Calculated properties

| formula | symmetry | method | result |
|---|---|---|---|
| double perovskite La₂MgSnO₆ | - | the study of doping limits (r2SCAN, against HSE06's band edges) | upper limit of the Fermi level under n-type doping, measured down from the CBM 2.25 eV; p-type doping limit relative to the valence band maximum 1.56 eV |
| ZnIn₂Te₄ | I4̄ | the study of doping limits (r2SCAN+rVV10, against HSE06's band edges) | upper limit of the Fermi level under n-type doping, measured down from the CBM 0.35 eV; p-type doping limit relative to the valence band maximum 0.46 eV |
| Ag₂InGaTe₄ | I4̄ | the study of doping limits (r2SCAN+rVV10, against HSE06's band edges) | upper limit of the Fermi level under n-type doping, measured down from the CBM 0.39 eV; p-type doping limit relative to the valence band maximum -0.14 eV; minimum of the electron and hole doping limits -0.14 eV |
| Sr₃MgGeN₄ | Pnna | the study of doping limits (r2SCAN, against HSE06's band edges) | upper limit of the Fermi level under n-type doping, measured down from the CBM 0.33 eV; p-type doping limit relative to the valence band maximum 0.84 eV |
| β-HgS | F4̄3m | the study of doping limits (r2SCAN, against HSE06's band edges) | upper limit of the Fermi level under n-type doping, measured down from the CBM -1.11 eV; p-type doping limit relative to the valence band maximum 0.16 eV |
| MgCd2Se2S | Imm2 | the study of doping limits (r2SCAN+rVV10, against HSE06's band edges) | upper limit of the Fermi level under n-type doping, measured down from the CBM -0.59 eV; p-type doping limit relative to the valence band maximum -0.14 eV |
| Ba₄Ta₂O₉ | P321 | the study of doping limits (r2SCAN, against HSE06's band edges) | upper limit of the Fermi level under n-type doping, measured down from the CBM 0.25 eV |
| ferroelectric LiNbO₃ | R3c | the study of doping limits (r2SCAN, against HSE06's band edges) | upper limit of the Fermi level under n-type doping, measured down from the CBM 0.47 eV; p-type doping limit relative to the valence band maximum 2.11 eV |
| In2AlAs3 | I-4m2 | the study of doping limits (r2SCAN+rVV10, against HSE06's band edges) | upper limit of the Fermi level under n-type doping, measured down from the CBM -0.67 eV; p-type doping limit relative to the valence band maximum -0.44 eV; max(n-type doping limit below CBM, p-type doping limit above VBM) -0.44 eV |
| defect chalcopyrite CdAl2Te4 | I-4 | the study of doping limits (r2SCAN+rVV10, against HSE06's band edges) | upper limit of the Fermi level under n-type doping, measured down from the CBM 0.55 eV; p-type doping limit relative to the valence band maximum 0.45 eV; max(n-type doping limit below CBM, p-type doping limit above VBM) 0.55 eV |
| alpha-AgSbS₂ | C2/c | the study of doping limits (r2SCAN, against HSE06's band edges) | upper limit of the Fermi level under n-type doping, measured down from the CBM 0.60 eV |
| Cu₂CdSiTeSe₃ | Cm | the study of doping limits (r2SCAN+rVV10, against HSE06's band edges) | upper limit of the Fermi level under n-type doping, measured down from the CBM 0.68 eV; p-type doping limit relative to the valence band maximum 0.02 eV; minimum of the electron and hole doping limits 0.02 eV |
| HgZn2Se3 | Cc | the study of doping limits (r2SCAN+rVV10, against HSE06's band edges) | upper limit of the Fermi level under n-type doping, measured down from the CBM -0.10 eV; p-type doping limit relative to the valence band maximum -0.30 eV; minimum of the electron and hole doping limits -0.30 eV |
| ordered Mg₀.₇₅Cd₀.₂₅O | Pmn2₁ | the study of doping limits (r2SCAN, against HSE06's band edges) | upper limit of the Fermi level under n-type doping, measured down from the CBM -1.05 eV; p-type doping limit relative to the valence band maximum 0.34 eV; minimum of the electron and hole doping limits -1.05 eV |
| MnP4 | Cc | the study of doping limits (r2SCAN, against HSE06's band edges) | upper limit of the Fermi level under n-type doping, measured down from the CBM -0.32 eV; p-type doping limit relative to the valence band maximum -0.48 eV |
| BiAsSe₃ | Pnma | the study of doping limits (r2SCAN+rVV10, against HSE06's band edges) | upper limit of the Fermi level under n-type doping, measured down from the CBM 0.543 eV; p-type doping limit relative to the valence band maximum 0.33 eV |
| ZnInAsSe | R3m | the study of doping limits (r2SCAN, against HSE06's band edges) | upper limit of the Fermi level under n-type doping, measured down from the CBM -0.17 eV; minimum of the electron and hole doping limits -0.17 eV |
| Zn3BeSe4 | P-43m | the study of doping limits (r2SCAN+rVV10, against HSE06's band edges) | upper limit of the Fermi level under n-type doping, measured down from the CBM 0.51 eV |
| Mg₂Si₂As₃P | C2 | the study of doping limits (r2SCAN, against HSE06's band edges) | upper limit of the Fermi level under n-type doping, measured down from the CBM -0.05 eV; p-type doping limit relative to the valence band maximum 0.12 eV |
| chalcopyrite LiInTe₂ | - | the study of doping limits (r2SCAN, against HSE06's band edges) | upper limit of the Fermi level under n-type doping, measured down from the CBM 0.32 eV; p-type doping limit relative to the valence band maximum 0.39 eV; max(n-type doping limit below CBM, p-type doping limit above VBM) 0.39 eV |
| In₃SbS₆ | P2₁/m | the study of doping limits (r2SCAN+rVV10, against HSE06's band edges) | upper limit of the Fermi level under n-type doping, measured down from the CBM 0.84 eV; p-type doping limit relative to the valence band maximum 0.78 eV |
| Li₂SnSe₃ | Cc | the study of doping limits (r2SCAN+rVV10, against HSE06's band edges) | upper limit of the Fermi level under n-type doping, measured down from the CBM -0.02 eV |
| stannite-type Ag₂ZnSnS₄ | - | the study of doping limits (r2SCAN, against HSE06's band edges) | upper limit of the Fermi level under n-type doping, measured down from the CBM 0.22 eV; p-type doping limit relative to the valence band maximum 0.07 eV |
| In₂GaAs₃ | I4̄m2 | the study of doping limits (r2SCAN+rVV10, against HSE06's band edges) | upper limit of the Fermi level under n-type doping, measured down from the CBM -0.94 eV; p-type doping limit relative to the valence band maximum -0.72 eV |
| ordered Mg₀.₅Cd₀.₅Te | P4̄m2 | the study of doping limits (r2SCAN, against HSE06's band edges) | upper limit of the Fermi level under n-type doping, measured down from the CBM -0.09 eV; p-type doping limit relative to the valence band maximum 0.09 eV |
| Pb₂O₃ | P2₁/c | the study of doping limits (r2SCAN+rVV10, against HSE06's band edges) | upper limit of the Fermi level under n-type doping, measured down from the CBM 0.19 eV; p-type doping limit relative to the valence band maximum 0.28 eV |
| SnGeTe2 | Pm | the study of doping limits (r2SCAN+rVV10, against HSE06's band edges) | upper limit of the Fermi level under n-type doping, measured down from the CBM 0.57 eV; p-type doping limit relative to the valence band maximum -0.74 eV |
| InAs | - | the study of doping limits (r2SCAN, against HSE06's band edges) | upper limit of the Fermi level under n-type doping, measured down from the CBM -1.35 eV; p-type doping limit relative to the valence band maximum -0.73 eV |
| AgIn₂AsS₂ | I4̄m2 | the study of doping limits (r2SCAN, against HSE06's band edges) | upper limit of the Fermi level under n-type doping, measured down from the CBM -0.66 eV; p-type doping limit relative to the valence band maximum 0.59 eV; max(n-type doping limit below CBM, p-type doping limit above VBM) 0.59 eV |
| chalcopyrite AgAlS₂ | - | the study of doping limits (r2SCAN, against HSE06's band edges) | upper limit of the Fermi level under n-type doping, measured down from the CBM 1.14 eV; p-type doping limit relative to the valence band maximum -0.04 eV; max(n-type doping limit below CBM, p-type doping limit above VBM) 1.14 eV |
| ZnAlGeAs₃ | Cm | the study of doping limits (r2SCAN+rVV10, against HSE06's band edges) | upper limit of the Fermi level under n-type doping, measured down from the CBM 0.11 eV; p-type doping limit relative to the valence band maximum -0.10 eV |
| Na₂Zn₃SnP₄ | Cm | the study of doping limits (r2SCAN+rVV10, against HSE06's band edges) | upper limit of the Fermi level under n-type doping, measured down from the CBM 0.14 eV; p-type doping limit relative to the valence band maximum 0.01 eV |